DFT results

Task: estimate the r²SCAN result for an O atom (bonded to 3 In and 1 Ga; 2.60 Å from the defect) at interstitial H (charge +1; as a hydroxyl; nearest metals Ga at 2.4 Å, In at 2.5 Å, Ga at 2.5 Å, In at 2.6 Å and In at 3.3 Å) in amorphous indium gallium oxide with an atomic In:Ga ratio of 3:1 (remark: not checked against measurements; a learned potential made the glass; without the cell's charged background, about 0.2 eV higher per unit of positive charge; with the core hole its sign may differ).
Answer: initial-state O 1s core-level binding energy shift relative to the O average in the defect-free film 0.42 eV and initial-state contribution to the O 1s binding energy shift, referenced to the same atom with no defect present 0.17 eV

Q: What does scalar-relativistic MP2 give for a neutral Ni atom interacting with a neutral Y atom in vacuum (lowest state found, E(AB) − E(A) − E(B)) (remark: not checked against measurements; less sure, as one determinant describes the pair poorly)?
A: The interaction potential at an internuclear distance of 1 Å is 101.8 eV, the interaction potential at an internuclear distance of 1.1 Å is 60.36 eV and the interaction potential at an internuclear distance of 1.2 Å is 34.79 eV.

Task: estimate the harmonic transition-state theory on optB88-vdW//rev-vdW-DF2 result for cleavage of hydrogen from surface-bound HCN, with CN and H both staying adsorbed, on NbSi2(10-12) terminated by silicon (remark: the same calculation in rev-vdW-DF2 missed its lab check on barriers; the surface itself rearranges; the barrier may be far too high, as the path may not begin at the reactant's lowest pose).
Answer: log10(k1/s⁻¹), forward step, T = 200 °C 2.6, log10(k1/s⁻¹), forward step, T = 300 °C 4.6, log10(k1/s⁻¹), forward step, T = 400 °C 6.0, log10 of the backward rate constant in site⁻¹ s⁻¹ at 300 °C and unit coverages 6.7 and reactive sticking coefficient at 300 °C (log10) 0.0

Q: What does CCSD(T)//ωB97X-D3(BJ) give for the gas-phase dissociative ionization e⁻ + GaMe(SiMe3) → Ga(SiMe3) + CH3⁺ + 2 e⁻ (remark: not checked against measurements)?
A: The thermochemical threshold Eth(0 K) is 11.58 eV.

Task: estimate the G₀W₀@r2SCAN + r2SCAN+rVV10 relaxation energies result for a bismuth atom occupying a tungsten lattice site in tungstenite (tungsten disulfide) in P6_3/mmc (remark: not converged with the cell's size; spin-orbit coupling matters here, and is left out; a charge may not be stable; a lower state may be missing; not checked against measurements).
Answer: charge-state transition level (−1/−2) referenced to the VBM 1.28 eV

Task: estimate the RPBE result for carbon in Fd-3m (uniaxial strain ⊥ (111), zero transverse strain) (remark: not checked against measurements).
Answer: σ_ideal (uniaxial strain, first true-stress peak) 79.1 GPa and nominal tensile strain at the stress maximum 12.8 %

Task: estimate the HSE06 result for a nitrogen interstitial in ordered Hf0.5Zr0.5O2 in Pc (polar orthorhombic phase, Hf and Zr in alternate (001) planes, charge -2, spin 1/2, about C1 symmetry, nucleus: N with 1 O at 2.05 Å, 2 Zr at 2.11 to 2.27 Å and 2 Hf at 2.11 to 2.46 Å, part of the defect and with the most spin) (remark: this charge is never the stable one).
Answer: net p-electron spin within the atom's projector augmented-wave sphere 0.438 electrons

Q: What does HSE06 give for a magnesium atom occupying a silicon lattice site in 4H-silicon carbide in P6_3mc (4H polytype, charge -1, spin 1/2, on the quasi-cubic site of Si, about Cs symmetry, nucleus: Mg with 4 C at 2.06 to 2.18 Å, part of the defect, 2.18 Å from the atom with the most spin) (remark: the isotropic part lacks core polarization)?
A: The isotropic HFCC of magnesium-25 is 7.16 MHz and the magnesium-25 anisotropic HFCC b defined by A∥ = a_iso + 2b is -3.03 MHz.

Task: estimate the rev-vdW-DF2 result for the CCHCHO adsorbate on Cu(111).
Answer: q_ads (Bader) -0.75 e, ΔΦ_ads at an area of 0.9 nm² per adsorbate -0.48 eV and wavenumber of the stiffest harmonic adsorbate mode 3015 cm⁻¹

Task: estimate the ωB97M-V//ωB97X-D3(BJ) result for the gas-phase reaction Mo(cyclo[CH2CHCHCHCHCHCH])(CO)2 + SiH3NHSiH3 → MoH(cyclo[CH2CHCHCHCHCHCH])(N(SiH3)2)(CO)2 (second reactant: a molecular model of an imide bridge; surface modeled: silicon nitride).
Answer: quantum tunnelling correction factor at 100 °C from the Eckart model for the highest transition state 1, quantum tunnelling correction factor at 200 °C from the Eckart model for the highest transition state 1, quantum tunnelling correction factor at 300 °C from the Eckart model for the highest transition state 1 and quantum tunnelling correction factor at 400 °C from the Eckart model for the highest transition state 1

Q: What does GGA-PBEsol give for perovskite SrTiO3 with 2 N for O and 1 O vacancy in 4 formula units (lowest arrangement found, stress-free, space group P1, pseudocubic axes a ≤ b ≤ c) (remark: not checked against measurements)?
A: The a is 3.886 Å, the lattice constant b is 3.917 Å, the lattice parameter c is 3.962 Å, the volume per formula unit is 60.30 Å^3, the ⟨B–X–B⟩ angle (B = octahedral cation, X = bridging anion) is 166.3 degrees and the largest cell-angle deviation Δθ_max from 90° is 0.3 degrees.

Q: What does vdW-DF2 give for Zn(C2H5)2 on bare Ir(111) (coverage 0.98 per nm², reacted: split into ZnC2H5 (on Ir) and C2H5 (on Ir), 1 Zn-C bond opened)?
A: The shortest bond from adsorbate C to surface Ir is 2.18 Å.

Q: What does r2SCAN+rVV10 give for an inhibitor layer of isopropanol (bound by iPrOH + OH* → C3H7O* + H2O) on methylated amorphous SiO2 (a model of SiOCH), with 2.8 Si-CH3 and 1.4 OH per nm² (1.45 nm² cell) (remark: this method missed its lab check on layers' densities and losses; another form might fill its gaps; one patch of a glass that a learned potential made; the slab may have a lower form; this layer may not form)?
A: The ΔE_rxn per added molecule, 0 → 0.7 nm⁻² is -0.27 eV and the ΔE_rxn per added molecule, 0.7 → 1.4 nm⁻² is 0.99 eV.

Task: estimate the ωB97M-V//ωB97X-D3(BJ) result for the formation of GaI3⁻ and neutral GaI3 by DEA to gaseous [GaI3]2 (remark: not checked against measurements).
Answer: thermochemical threshold Eth(0 K) -1.38 eV

Q: What does LAK on r2SCAN geometries give for a Ga atom (bonded to 5 O; 3.92 Å from the defect) (the higher in coupling of 2 such) at interstitial H (charge -1; as H on metal; nearest metals Ga at 1.7 Å, Zn at 1.9 Å, Ga at 2.4 Å, Ga at 2.6 Å and Ga at 3.2 Å) in a-InGaZnO4 (cooling rate 3 K/ps) (remark: such values missed their lab check; a learned potential made the glass; usually not the lowest form at this charge)?
A: The C_Q (e²qQ/h) of ⁷¹Ga is 7.7 MHz.

Task: estimate the r²SCAN result for an In atom (bonded to 7 O; to 6 O without the defect; 3.97 Å from the defect) at an O vacancy holding two H (charge +2; as one H on metal and a hydroxyl; the missing O was bonded to 3 In; nearest metals In at 2.1 Å, In at 2.1 Å, In at 2.3 Å, In at 3.4 Å and In at 3.6 Å) in amorphous indium zinc oxide with an atomic In:Zn ratio of 5:1 (remark: not checked against measurements; a learned potential made the glass; includes a lasting rearrangement of the glass; without the cell's charged background, about 0.2 eV higher per unit of positive charge; with the core hole its sign may differ).
Answer: initial-state In 1s core-level binding energy shift relative to the In average in the defect-free film 0.65 eV and initial-state contribution to the In 1s binding energy shift, referenced to the same atom with no defect present 0.07 eV

Q: What does HSE06 + one-dimensional multiphonon theory give for a mercury atom occupying a gallium lattice site in monoclinic gallium oxide (6-fold O-coordinated Ga site, mean distance 2.00 Å, total magnetic moment 1 μB for q = 0 and 0 μB for q = -1) (remark: depends on where the coupling is taken; such values missed their lab check badly, and real capture can be far faster)?
A: The direct multiphonon electron capture cross-section at 300 K, charge state 0 is 1.8e-20 cm², the direct multiphonon electron capture cross-section at 150 K, charge state 0 is 1.4e-21 cm², the direct multiphonon electron capture cross-section at 450 K, charge state 0 is 1.8e-19 cm², the nonradiative electron capture coefficient at 300 K, direct multiphonon emission, for a center initially in charge state 0 is 4.1e-13 cm³/s and the local Arrhenius activation energy of the electron-capture cross-section σn at about 300 K, trap charge 0 before capture is 0.13 eV.

Q: What does ωB97M-V/SMD//B3LYP-D4 give for the attack of H3PO4(aq) that breaks the Si–N bond of Si(NHSiH3)F2-NHSiH3 (a cluster representing silicon nitride) (associative pathway, 3 additional explicit waters, etchant concentration 1 mol/L) (remark: this method missed its lab check; ωB97M-V's Si-N barriers are far below those from measured etch rates)?
A: The in vacuo electronic energy contribution to the free energy of activation at 25 °C is -77.8 kJ/mol, the continuum solvation contribution to the Gibbs energy of activation at 25 °C is 47.8 kJ/mol, the ΔZPVE term in ΔG‡ (25 °C) is 3.5 kJ/mol, the thermal enthalpy contribution to the Gibbs free energy of activation at 25 °C is -4.2 kJ/mol and the −TΔS‡ at 25 °C is 66.2 kJ/mol.

Q: What does r2SCAN+rVV10//rev-vdW-DF2 give for ScI2 adsorbed on Al/Sc-terminated Al3Sc(111) (remark: the same calculation in rev-vdW-DF2 missed its lab check)?
A: The ΔEf (vs. Sc(s), HI(g), H2(g)) is -5.38 eV.

Q: What does r²SCAN give for Cl trapped at a vacancy of Ta in ditantalum nitride in P-31m (remark: not checked against measurements; the lowest interstitial has a host atom off its site, which may take a high barrier to reach)?
A: The common logarithm of the vacancy content per matrix atom that puts half of the Cl in Cl–vacancy complexes at 100 °C is -65.5, the common logarithm of the vacancy content per matrix atom that puts half of the Cl in Cl–vacancy complexes at 400 °C is -36.6 and the common logarithm of the vacancy content per matrix atom that puts half of the Cl in Cl–vacancy complexes at 800 °C is -23.2.

Q: What does ωB97M-V//ωB97X-D3(BJ) give for the gas-phase dissociative electron attachment e⁻ + AlMePh → AlPh + CH3⁻ (remark: not checked against measurements)?
A: The thermochemical threshold Eth(0 K) is 1.72 eV.

Q: What does r2SCAN+rVV10 give for C2H2 adsorbed on a free monolayer of MoS2 (coverage 0.72 per nm², intact)?
A: The substrate deformation energy E_def,sub is 0.00 eV, the adsorbate distortion energy is 0.00 eV, the interaction energy of adsorbate and substrate frozen in their adsorbed geometries is -0.16 eV, the nonlocal dispersion contribution to the adsorption energy is -0.11 eV, the adsorption ΔZPE is 0.01 eV and the maximum adsorbate vibrational wavenumber (harmonic approximation) is 3510 cm⁻¹.

Task: estimate the RPBE//rev-vdW-DF2 result for the SiH3 adsorbate on the Ni/Si-terminated NiSi(111) slab with a pre-existing Si adlayer of 2.6 atoms nm⁻² (in-plane cell area 1.16 nm²) (remark: the same calculation in rev-vdW-DF2 missed its lab check on clean surfaces).
Answer: ΔE_form (ref. SiH4(g) and H2(g)) -0.32 eV and shift in adsorption energy vs. the clean surface (positive if weaker) 0.21 eV

Task: estimate the LDA on r2SCAN+rVV10 geometries result for a free-standing (110) film of 6 cation layers cut from tetragonal (P42/nmc) HfO2 (indexed on a 3.6 × 3.6 × 5.2 Å cell, at -3% biaxial strain, bare) (remark: not checked against measurements; it may have no barrier to the lower form; only metastable).
Answer: γ_surf (mean of both faces, relative to the equally strained crystal) 2.07 J/m^2, relative energy (unstrained monoclinic P21/c bulk taken as zero) 676.7 meV per cation and vacuum-level difference ΔE_vac between the two sides (absolute value) 0.00 eV

Q: What does r2SCAN+rVV10 give for the removal of one surface atom as GeCl(g) on initially unpassivated, dimerized germanium (100) in the buckled p(2×2) structure, after adsorbing 1.6 chlorine atoms per nm² (surface area of 1.28 nm² per cell) (remark: not checked against measurements; an upper bound)?
A: The energy of removal at the most favourable site found, using surface ligands where any are needed is 4.48 eV.

Q: What does rev-vdW-DF2//r2SCAN+rVV10 give for the etch step (*N)2(*NH)Si(NH2) + H2O(g) → (*N)2(*NH)Si(OH) + NH3(g) (H2O replacing NH2) on amorphous Si3N4 slab bearing 4.3 NH2 and 4.3 NH per square nanometer of surface (scission of the 1.71 Å bond at the Si with starting Si-N bonds of 1.71, 1.71, 1.81 and 1.85 Å, in-plane cell area 1.16 nm²) (remark: r2SCAN+rVV10 missed its lab check on barriers; its edge-sharing tetrahedra may be unusually reactive; one patch of a glass that a learned potential made; one site of one small amorphous model; other bonds change too; the surface is metastable, as it has a lower form)?
A: The reaction barrier measured from the adsorbed initial state is 1.31 eV, the saddle-point energy relative to the separated-reactant asymptote is 0.87 eV and the ΔE‡_rev (from an intermediate) is 2.27 eV.

Task: estimate the ωB97M-V/SMD//B3LYP-D4 result for TS3 for Ga–As cleavage by HF in the GaAs cluster model Ga(OH)2(H2O)-AsH2 in aqueous solution (3 further explicit waters, etchant at 1 mol/L, a path on which the metal first binds the new group; at this point: Ga-As breaks).
Answer: Wiberg bond order (WBO) of the gallium–arsenic bond to the leaving group 0.29, net atomic charge of the gallium centre from intrinsic atomic orbitals 1.32 e and IAO charge on the leaving As 0.22 e

Q: What does RPBE//rev-vdW-DF2 give for the reaction Ti(CH3CH(CH3)O)3(NH)* → Ti(CH3CH(CH3)O)3N* + H* on N/Ti-terminated TiN(100) (remark: this method puts whole depositions too far uphill)?
A: The reaction energy for separately adsorbed reactants and products is 0.81 eV.

Task: estimate the rev-vdW-DF2 result for a single Zn-for-Ta substitution 1.2 Å under the terminating Si plane of TaSi2(10-12).
Answer: vertical position of Zn above the clean surface's outermost atoms -0.52 Å, off-center displacement of Zn 0.76 Å, nearest-neighbor Zn–Si distance 2.70 Å, nearest-neighbor Zn–Ta distance 3.15 Å, net charge on zinc (Bader partitioning) 0.25 e and largest shift in a host atom's position 0.60 Å

Q: What does ωB97M-V//ωB97X-D3(BJ) give for gaseous Nb(NMe2)4 (name: tetrakis(dimethylamido)niobium) (remark: a ground state's spin is unsure; the ion is at best metastable)?
A: The proportion of Nb 4d character in the extra electron's orbital in the optimised anion structure is 82 %, the proportion of Nb 5s character in the extra electron's orbital in the optimised anion structure is 10 %, the proportion of C 2p character in the extra electron's orbital in the optimised anion structure is 4 % and the root-mean-square (RMS) radius of the orbital occupied by the extra electron in the geometry-optimized anion is 1.8 Å.

Task: estimate the r2SCAN+rVV10//rev-vdW-DF2 result for AlBrCl2* dissociation to AlCl2* + Br* on the (110) face of the γ phase of TiAl, Al-terminated (remark: this method puts whole depositions too far uphill; the slab's lower magnetic state isn't used).
Answer: reaction energy for separately adsorbed reactants and products 0.14 eV

Q: What does r2SCAN-D4/SMD//B3LYP-D4 give for the wet-etch reaction in which aqueous OH⁻ cleaves the P-O bond of PO(OH)2-OSi(OH)3 (a molecular model of phosphosilicate glass) (3 additional explicit water molecules, 1 M etchant, direct pathway without adduct formation) (remark: this method missed its lab check; the change with temperature is unreliable)?
A: The per-bond log10 TST rate (rate in s⁻¹) for 1 M etchant at T = 80 °C is -5.1.